Computed values

formula	symmetry	system	functional	remark	average outward relaxation of the first-neighbor shell around the defect [Å]	max. displacement of host atoms [Å]
Ge2MoSi6W3	C2/m	neutral Si vacancy (V(Si)) (next to 3 Ge, 2 Si and 5 W), 36-atom supercell	r2SCAN	-	-0.028	0.184
LaAu2GaSi	P4/nmm	neutral Ga-on-La antisite, 40-atom cell	r2SCAN	-	-0.008	0.074
ordered MoS0.5Te1.5	P3m1	neutral Te vacancy (V(Te)) (site 3 of 3), 24-atom supercell	rev-vdW-DF2	-	-0.104	0.134
Ge2Nb2ScY	P4mm	neutral Sc-on-Y antisite defect (Sc(Y)), 24-atom supercell	r2SCAN	-	-0.040	0.058
ordered In0.25Ga0.75N	P-4m2	neutral Ga-on-In antisite defect (Ga(In)), 32-atom supercell	r2SCAN	-	-0.155	0.156
shandite Co3Sn2Se2	R-3m	neutral Se vacancy, 28-atom cell	r2SCAN	-	-0.137	0.203
Sn3Ge5Si4	Cm	neutral Sn-on-Si antisite (next to 1 Ge and 3 Sn), 36-atom cell	r2SCAN	-	0.161	0.182
FO4VZr	C2/m	neutral F vacancy (Vac(F)), 28-atom supercell	r2SCAN	-	-0.190	1.121
GeMoSi7W3	Imm2	neutral W vacancy (V(W)) (next to 2 Ge and 8 Si), 36-atom supercell	r2SCAN	-	-0.053	0.165
Nb2Pd9Sb	P4/mmm	neutral Nb vacancy (V(Nb)), 24-atom supercell	r2SCAN	-	-0.005	0.328
Al4MgO8Zn	R3m	neutral Zn vacancy (V(Zn)), 56-atom supercell	r2SCAN	-	0.054	0.094
Sc4Sn3	I-43d	neutral Sc vacancy (V(Sc)), 28-atom supercell	r2SCAN	-	-0.051	0.215
La4Pd3Pt	Pmm2	neutral La vacancy (V(La)) (next to 3 Pd and 4 Pt), 32-atom supercell	r2SCAN	-	0.145	0.279
MgPt4ScSi2	Amm2	neutral Mg-on-Si antisite defect (Mg(Si)) (9-fold site), 24-atom supercell	r2SCAN	-	0.081	0.142
Mn3O7Zn	R-3	neutral Mn-on-Zn antisite defect (Mn(Zn)), 44-atom supercell	r2SCAN	not the ground state	0.025	0.066
N2SiSnTi4	P-6m2	neutral Sn-on-Ti antisite defect (Sn(Ti)) (site 2 of 2), 32-atom supercell	r2SCAN	-	0.124	0.150
GaIn2Se3	C2/m	neutral Ga-on-In antisite defect (Ga(In)) (next to 1 In and 3 Se), 36-atom supercell	r2SCAN+D3(BJ)	-	-0.145	0.203
Pd4Si2Sr	P4_2/mnm	neutral Sr vacancy (V(Sr)), 28-atom supercell	r2SCAN	-	-0.048	0.331
Ta3Nb2W5	P2/m	neutral Nb-on-W antisite (next to 2 Nb, 2 Ta and 4 W), 40-atom cell	r2SCAN	-	0.023	0.030
RhCo6Pt	P4/mmm	neutral Co vacancy (next to 8 Co, 2 Pt and 2 Rh), 32-atom cell	r2SCAN	-	-0.010	0.055
AgGa3Al	P63mc	neutral Ga vacancy (next to 3 Al and 9 Ga), 40-atom cell	r2SCAN	-	-0.082	0.285
IrGaS	Pmn21	neutral S vacancy, 24-atom cell	r2SCAN	-	0.068	0.261
C2NiYb	Amm2	neutral C vacancy (V(C)), 32-atom supercell	PBEsol	-	0.082	0.181
Al5Ni2RhRu2	P4mm	neutral Ru vacancy (V(Ru)) (14-fold site), 40-atom supercell	r2SCAN	-	-0.007	0.035
AlGa2Sb3	Cm	neutral Ga vacancy (V(Ga)), 36-atom supercell	r2SCAN	-	-0.197	0.298
lithium orthotantalate (Li3TaO4)	P2/c	neutral Li vacancy (V(Li)) (site 4 of 6), 48-atom supercell	r2SCAN	-	0.092	0.217
AgAl4Cu2Ir	P3m1	neutral Al-on-Cu antisite defect (Al(Cu)) (13-fold site), 32-atom supercell	r2SCAN	-	0.029	0.062
Bi2CaO6Sn	R3	neutral O vacancy (V(O)) (3-fold site), 40-atom supercell	HSE06	-	-0.239	0.266
LaCoBC	P4/nmm	neutral B-on-C antisite, 32-atom cell	r2SCAN	-	1.336	1.336
Cr2N5TiW2	P3m1	neutral Cr vacancy (V(Cr)) (site 1 of 2), 40-atom supercell	r2SCAN	doubtful	0.083	0.175
In5AlAs3Sb3	P3m1	neutral In-on-Sb antisite (site 2 of 3), 36-atom cell	r2SCAN	-	-0.013	0.116
CaGe2Pd5Y	P4/mmm	neutral Y-on-Ca antisite defect (Y(Ca)), 36-atom supercell	r2SCAN	-	-0.020	0.025